NpAl2 (Fd-3m, no. 227), neutral Np antisite on the Al site, 24-atom supercell, Np-rich conditions by r²SCAN (remark: doubtful: it includes the strain energy of another functional's geometry) → formation energy 1.91 eV
La5Pd2Au (I4/mcm), neutral Pd-on-Au antisite, 32-atom cell, from the pure elements by mBEEF (remark: doubtful: it includes the strain energy of another functional's geometry) → formation energy 0.26 eV
Ga6AlAsSb6 (R3m, no. 160), neutral Al antisite on the Sb site (site 5 of 6), 42-atom cell, chemical potentials of the pure elements by HSE (remark: doubtful: it includes the strain energy of another functional's geometry) → formation energy 2.12 eV
In3Sn (Pm-3m, no. 221), neutral C interstitial, 32-atom supercell, In-rich conditions by optB86b-vdW (remark: doubtful: it includes the strain energy of another functional's geometry) → formation energy 2.76 eV
Sr5BiAs2 (I4/mcm, no. 140), neutral missing Sr atom (3-fold site), 32-atom cell, chemical potentials of the pure elements by GGA-PBEsol → formation energy 1.75 eV
BiInSb2Te6 (P1, no. 1), neutral missing Sb atom (site 2 of 2), 30-atom cell, chemical potentials of the pure elements by r2SCAN+D3(BJ) → formation energy 2.01 eV
YPtPdIn (P63mc, no. 186), neutral missing Pt atom, 32-atom cell, chemical potentials of the pure elements by PET-MAD-S 1.6 (machine-learned potential) → formation energy 2.03 eV
Al7P6As (Imm2), neutral Al-on-P antisite (site 2 of 3), 28-atom cell, from the pure elements by GGA-PBEsol → formation energy 4.25 eV
AgS2 (P2/c, no. 13), neutral O interstitial, 24-atom supercell, S-rich conditions by MACE-MPA-0+D3(BJ) (machine-learned potential) → formation energy -1.05 eV
HfZrO2Se2 (Pmm2, no. 25), neutral H interstitial, 24-atom cell, chemical potentials of the pure elements by GGA-PBEsol → formation energy -0.35 eV
FeCo3 (I4/mmm, no. 139), neutral O interstitial, 32-atom supercell, Co-rich conditions by DFT-LDA (remark: doubtful: it includes the strain energy of another functional's geometry) → formation energy -1.59 eV
MgHfO3 (R-3, no. 148), neutral missing Mg atom, 70-atom cell, chemical potentials of the pure elements by HSE (remark: doubtful: it includes the strain energy of another functional's geometry) → formation energy 10.44 eV